DFT results

DFT-r2SCAN gives the (100) surface plane of Zr<sub>2</sub>WSi<sub>2</sub> [#127] (t<sub>film</sub> = 13.3 Å) a D(E) averaged from about 0.2 eV below to about 0.2 eV above E<sub>F</sub> of 0.645 states/eV per atom.
AM05 predicts that CsIBr [#8] has an average volume per atom of 54.5 Å3/atom.